Sr$_3$TaO$_5$ (strontium tantalum oxide) in P2$_1$, #4 | r²SCAN | magnetic moment: 0.0 μB/atom
thorium sesquiselenide in P4$_2$/nmc, #137 | r²SCAN | formation enthalpy: -1.9 eV atom⁻¹ [experiment: Th2Se3 (Pnma): formation enthalpy = -936 kJ/mol (298 K, static bomb calorimetry)]
NaTlBr$_4$ (sodium thallium bromide) in P2$_1$2$_1$2$_1$, #19 | r2SCAN+rVV10 | formation enthalpy: -1.0 eV atom⁻¹
Y$_3$GaO$_6$ (yttrium gallium oxide) in Ia$\bar{3}$, #206 | r²SCAN | D$_{calc}$: 5.27 g/cm³ | E$_{coh}$: 6.53 eV atom⁻¹
Sc$_3$MgPtP$_5$ (scandium magnesium platinum phosphide) in R3m, #160 | r2SCAN+rVV10 | D$_{calc}$: 4.63 g/cm³ | energy above the lowest-energy combination of other phases: 172 meV atom⁻¹ | E$_{coh}$: 5.01 eV atom⁻¹ | DOS at E$_F$: 0.23 per eV per atom
MnSnVO$_6$ (manganese tin vanadium oxide) in P2$_1$/c, #14 | r2SCAN+U+rVV10 | D$_{calc}$: 5.59 g/cm³ | energy above the lowest-energy combination of other phases: 56 meV atom⁻¹
Li$_{13}$Mn$_{17}$O$_{40}$ (lithium manganese oxide) in P$\bar{1}$, #2 | r2SCAN+U | bulk modulus K: 125 GPa
As2PoTe2 in R-3m | G0W0 from HSE06 with spin-orbit coupling | E$_{inv}$ (G0W0, negative for inverted bands): 0.09 eV | energy margin of the topological classification (G0W0): 0.09 eV | lasting inversion energy from one-shot GW: 0.09 eV